Simulation summary

Q: What does DD-r2SCAN give for the Al_Ge-Y_Ge associate in hexagonal GeO2 (lowest-energy configuration for each charge state) (remark: the pair may not be bound; not checked against measurements)?
A: The ε(-/2-) − Ev is 4.70 eV, the pressure coefficient of the energy separation from the VBM up to the (-1/-2) level is -36 meV/GPa and the d[EC − ε(-1/-2)]/dP is 84 meV/GPa.

Q: What does rev-vdW-DF2//r2SCAN+rVV10 give for the ClF3/β-Si3N4(0001) adsorption system with site densities of 6.0 per nm² for OH and 6.0 per nm² for NH (coverage 0.67 per nm², reacted: split into F2Cl (unbound) and F (unbound), 1 Cl-F bond opened) (remark: not checked against measurements; the surface is metastable, as it has a lower form; other products may be lower)?
A: The reactive adsorption energy relative to the gas-phase molecule (negative = exothermic) is -1.50 eV.

Task: estimate the DFT (r2SCAN) result for the point defect Ir_Si in RuSi [Pm-3m, No. 221].
Answer: q_Bader(Ir) -0.44 e, local magnetic moment on Ir 0 μ_B, relaxation volume 4.6 Å³, nearest Ir–Ru separation 2.59 Å and nearest Ir–Si separation 2.89 Å

Q: What does DD-r2SCAN give for the point defect P_S in zinc-blende ZnS (spin state with total moment 0 μB for defect charge +1 and 1 μB for defect charge 0)?
A: The ε(+/0) − Ev is 0.61 eV and the Ec − ε(+/0) is 3.33 eV.

Q: What does DD-PBE0 on HSE06 geometries give for the Nb_Hf-Y_Hf associate in monoclinic HfO2 [P21/c, No. 14] (charge -1, spin 1/2, about C1 symmetry, nucleus: O with 1 Nb at 2.02 Å and 2 Hf at 2.07 to 2.12 Å, 2.02 Å from the atom with the most spin)?
A: The isotropic hyperfine parameter a for ¹⁷O is 3.48 MHz, the anisotropic part b of the ¹⁷O hyperfine interaction (A∥ = a_iso + 2b) is -3.75 MHz and the Voronoi spin population of the atom is 0.032 electrons.

Q: What does LC-ωPBE-D3(BJ)/SMD//B3LYP-D4 give for the aqueous-phase oxidation of the germanium–silicon bond in Ge(SiH3)2(OH)-SiH3 (a model cluster for SiGe) using H2O2 as the oxidant along with HCl (3 extra explicit water molecules, etchant 1 M with components pre-complexed, non-lowest alternative, multi-step oxidation) (remark: this method missed its lab check; ωB97M-V's barriers for Ge and SiGe are far above those from measured etch rates)?
A: The ΔG‡(25 °C, largest rise from reactants or any earlier minimum) is 114.2 kJ/mol.

Task: estimate the B3LYP-D4/C-PCM with no outer waters result for Cu(C5HF6O2)(H2O)4⁺ (aq) (octahedral, doublet, ligand bound by 2 carbonyl O; ligand, in any protonation state: hexafluoroacetylacetonate).
Answer: O-H bond distance (most positive H) 0.972 Å, zero-point energy 427.4 kJ/mol and Cu coordination number 6

Task: estimate the r2SCAN on r2SCAN+rVV10 geometries result for a C atom (in C3H9Si; bonded to 3 H and Si; one of 3 alike) of reacted SiMe3Cl (split into C3H9Si (on O) and Cl (on In)) on In2O3(111) (bixbyite, hydroxylated, bridging OH: 3.4 nm⁻²) (adsorbed at an areal density of 0.56/nm²) (remark: other products may be lower).
Answer: atoms-in-molecules (AIM) charge on C in the ground state -0.75 e, final-state Bader charge of C, including the core-hole charge -1.39 e, gain in QTAIM electron population of the adsorbate due to the core hole (exaggerates the charge transfer) 0.11 and max–min spread in initial-state C 1s chemical shifts among like atoms 0.22 eV

Q: What does HSE06-D3(BJ) on r2SCAN+rVV10 geometries give for one Ne atom on free-standing single-layer 1H-MoS2 with an opposite-face S divacancy of minimal separation (remark: r2SCAN+rVV10 missed its lab check on the few such cases measured; bonds of the sheet break open; partly strain, at r2SCAN+rVV10's lattice constant)?
A: The potential energy at the permeation saddle point relative to infinite gas–sheet separation is 5.49 eV.

Q: What does rev-vdW-DF2 give for the band of the S-H stretch of weakly hydrogen-bonded SH bonded to Ge (mixed with the S-H stretch of SH bonded to Ge; one mode per cell) at the reacting site before the step S-H* + Hf(NMe2)4 → S-Hf(NMe2)3* + HNMe2 on dimerized Ge(100)-(2×1) slab with one Ge–SH and one Ge–H bond per dimer (all Ge–SH on the same side of the row) (cell area 1.3 nm²)?
A: The harmonic vibrational wavenumber ν̃ is 2516 1/cm.

Q: What does HSE06 (relaxed in HSE06) give for interstitial H in amorphous In-Ga-Sn oxide (In:Ga:Sn = 4:1:1) (155-atom sample no. 6, Fermi level at the conduction band minimum, against ½H2) (remark: a learned potential made the glass; the activation energy is too high, to judge by measurements on In-Ga-Zn oxides)?
A: The formation energy of the most stable site plus percolation barrier for migration, charge +1 is -0.11 eV.

Task: estimate the r2SCAN on HSE06 geometries result for In on Ga's site next to Li on Ga's site in beta-Ga2O3 [C2/m] (charge -1, spin 1/2, on the Ga site with 4 O at a mean 1.84 Å and the Ga site with 6 O at a mean 2.00 Å, about C1 symmetry, nucleus: Ga with 6 O at 1.84 to 2.12 Å, 4.21 Å from the atom with the most spin) (remark: the isotropic part lacks core polarization; in a test radical the isotropic part was over 25% off the all-electron value).
Answer: Fermi contact term for ⁶⁹Ga -15.9 MHz and dipolar hyperfine coupling T(⁶⁹Ga) (A∥ = A_iso + 2T) 0.62 MHz